Computed values

Compound  System  Functional  Remark  Result
antiparallel-stacked SnS<sub>2</sub> bilayer (interlayer sliding, AbC AcB → AbC BaC)  strain: -2% biaxial, stacking order: bottom → top, anions: uppercase  r2SCAN+rVV10  not checked against measurements  peak interlayer shear stress 316 MPa; 2D elastic constant C11 of one layer 94.8 N/m; 2D elastic constant C12 of one layer 24.9 N/m
parallel bilayer of H-WTe2 on H-MoTe2 sliding from AbA BcB to AbA CaC stacking  bottom-up stacking notation, uppercase anions, strained into a commensurate 1×1 cell  DFT-LDA  not checked against measurements  peak interlayer shear stress (out of AbA CaC stacking) 661 MPa